First-principles data

amorphous InGaZnO4, O atom (bonded to 2 In, 1 Ga and 1 Zn at 1.85 to 2.49 Å), defect-free, quenched sample 1 by LAK on r2SCAN geometries (remark: such values missed their lab check; a learned potential made the glass) -> C_Q (e²qQ/h) of ¹⁷O 3.11 MHz